Calculated properties

bare NiSi(010), in the setting Pnma, whose b is the shortest axis, surface Ni atom (bonded to 4 Si, and to N of the adsorbate; 0.3 Å above the adsorbate-free surface's top heavy atom) beside intact adsorbed N2, coverage 0.89 per nm² | r2SCAN ΔSCF on r2SCAN+rVV10 geometries (remark: its lab check passed, but had no case like this; the thin slab distorts; the surface is metastable, as it has a lower form) | EB(Ni 2p3/2) − EB(substrate Ni 2p3/2) -0.53 eV | Ni 2p3/2 XPS shift due to initial-state effects, measured from the substrate's own peak -0.47 eV | final-state contribution to the Ni 2p3/2 core-level shift relative to the substrate peak -0.06 eV